Calculated properties

compound & symmetry & functional & result \\
\hline
Ba2 K3 O6 Pu1 & C2/m & r2SCAN & electron effective mass m$_n$* (density of states) 26 m_e; effective density of states at the conduction band edge at 300 K 3.4e+21 cm^-3; energy difference from the first conduction band to the next with the same spin 0.41 eV; m$_h$* 8.8 m_e; hole DOS mass m$_{dh}$ 8.8 m_e; valence-band effective DOS at 300 K 6.6e+20 cm^-3 \\
Na1 O4 Rb1 Te1 & P6$_3$ & r2SCAN & electron effective mass m$_n$* (density of states) 0.62 m_e; effective density of states at the conduction band edge at 300 K 1.2e+19 cm^-3; energy of the next conduction band above the lowest one 0.76 eV; m$_h$* 11 m_e; hole DOS mass m$_{dh}$ 18 m_e; valence-band effective DOS at 300 K 1.9e+21 cm^-3 \\
Cl8 Cu2 Rb1 Sn1 & P$\bar{1}$ & r2SCAN+rVV10 & electron effective mass m$_n$* (density of states) 9.6 m_e; effective density of states at the conduction band edge at 300 K 7.4e+20 cm^-3; energy difference from the first conduction band to the next with the same spin 1.43 eV; m$_h$* 5.8 m_e; hole DOS mass m$_{dh}$ 5.2 m_e; valence-band effective DOS at 300 K 3e+20 cm^-3 \\
Ca1 Mn1 Si1 & P4/nmm & r2SCAN & electron effective mass m$_n$* (density of states) 0.78 m_e; effective density of states at the conduction band edge at 300 K 1.7e+19 cm^-3; energy difference from the first conduction band to the next with the same spin 0.00 eV; m$_h$* 0.37 m_e; hole DOS mass m$_{dh}$ 1.3 m_e; valence-band effective DOS at 300 K 3.7e+19 cm^-3 \\
C$_{11}$H$_{10}$O$_4$ & P$\bar{1}$ & r2SCAN+rVV10 & electron effective mass m$_n$* (density of states) 10 m_e; effective density of states at the conduction band edge at 300 K 7.9e+20 cm^-3; energy of the next conduction band above the lowest one 0.11 eV; m$_h$* 8.3 m_e; hole DOS mass m$_{dh}$ 8.7 m_e; valence-band effective DOS at 300 K 6.5e+20 cm^-3 \\
Al1 Ca2 In1 O5 & Cmc2$_1$ & r2SCAN & electron effective mass m$_n$* (density of states) 0.38 m_e; effective density of states at the conduction band edge at 300 K 6e+18 cm^-3; energy of the next conduction band above the lowest one 1.18 eV; m$_h$* 3.6 m_e; hole DOS mass m$_{dh}$ 6.6 m_e; valence-band effective DOS at 300 K 4.2e+20 cm^-3 \\
Cs3 O3 Rh1 & Cmcm & r2SCAN+rVV10 & electron effective mass m$_n$* (density of states) 7.3 m_e; effective density of states at the conduction band edge at 300 K 4.9e+20 cm^-3; energy of the next conduction band above the lowest one 0.00 eV; m$_h$* 5.5 m_e; hole DOS mass m$_{dh}$ 8.9 m_e; valence-band effective DOS at 300 K 6.6e+20 cm^-3 \\
Br1 Cl1 Cs2 F8 & Immm & r2SCAN & electron effective mass m$_n$* (density of states) 12 m_e; effective density of states at the conduction band edge at 300 K 1.1e+21 cm^-3; energy of the next conduction band above the lowest one 0.00 eV; m$_h$* 9.8 m_e; hole DOS mass m$_{dh}$ 7.6 m_e; valence-band effective DOS at 300 K 5.3e+20 cm^-3 \\